[r²SCAN with semicore states] InGaZnO4 quenched into the amorphous state at 270 K ps⁻¹, O atom (bonded to 2 In, 1 Ga and 1 Zn at 1.94 to 2.36 Å), defect-free, quenched sample 5 (remark: such values missed their lab check; a learned potential made the glass): ¹⁷O QCC (C_Q) = 1.57 MHz